LAK on r²SCAN geometries run on InGaZnO4 in a low-density amorphous state at 5.24 g/cm³, O atom (neighbours Zn at 2.00 Å (which has 3 O), In at 2.19 Å (6 O), In at 2.30 Å (5 O), In at 2.41 Å (5 O); 2.95 Å from the defect) at an O vacancy (charge +1; the missing O was bonded to 1 In and 2 Zn; nearest metals Zn at 2.1 Å, Zn at 2.2 Å, In at 2.2 Å, Zn at 3.5 Å and In at 5.0 Å) (remark: a learned potential made the glass; this form is never the stable one in HSE06) finished: l = 0 component of the spin population in the atom's PAW augmentation sphere = 0.013 electrons, spin-up minus spin-down p occupancy of the atom's PAW sphere = 0.070 electrons